Computed values

When Dy<sub>3</sub>Ni<sub>13</sub>B<sub>2</sub> [P6/mmm] is calculated with DFT-r2SCAN (remark: 4f moments left out; the magnetic order is undecided), the magnetic moment per atom is 0.00 μB per atom.
We ran DFT-r2SCAN on TlBi7V8O32 [P1] (no spin) and found that its volume is 13.2 Å³/atom.
We ran DFT-r2SCAN on the (102) facet of SrPb<sub>2</sub>Cd<sub>2</sub>S<sub>3</sub>F<sub>4</sub> [C2] and found that its γ<sub>surf</sub> is 0.45 J/m2.
We ran r2SCAN+rVV10 on KZr<sub>4</sub>Ge<sub>4</sub>Sb<sub>2</sub>Te<sub>2</sub> [I4/mmm] and found that its computed energy band gap is 0.00 eV.
We ran DFT-HSE06 on In<sub>15</sub>IrO<sub>24</sub> [C2] and found that its ΔH<sub>f</sub> is -1.55 eV per atom.
When the (210) facet of ZrPtGe [Pnma] is calculated with DFT-r2SCAN, the workfunction is 4.35 eV.
We ran G0W0 with spin-orbit coupling on ordered CdSe<sub>0.75</sub>S<sub>1.25</sub> [R3] and found that its computed energy band gap is 2.05 eV.
We ran r2SCAN+U+rVV10 on Co<sub>3</sub>Mn<sub>4</sub>O<sub>14</sub> [P4<sub>2</sub>/mnm] and found that its modulus of rigidity is 98 GPa and its Young's modulus is 262 GPa.